Computed values

## CsKLaBiSe4 (space group P2/m)
LDA results
remark: doubtful: it includes the strain energy of another functional's geometry
ΔE_mix vs. P2/m Cs₂LaBiSe₄ and P2/m K₂LaBiSe₄: 22.83 meV atom⁻¹